Formula  Symmetry  System  Method  Result
CuGe$_2$Mg$_3$Y$_3$  P$\bar{6}$2m  -  DFT-PBEsol  N(E) within ~0.4 eV of E$_F$ 0.375 states/eV per atom
AsGa$_2$In$_2$Sb$_3$  P3m1  -  DFT-PBEsol  volume 30.1 Å^3/atom
Mn2Fe2PdNi  Amm2  -  DFT-HSE06  theoretical E$_g$ 0.00 eV
MgHg2SeTe2  Cm  (010) surface, 9.0 Å film  LAK  electron affinity χ 4.01 eV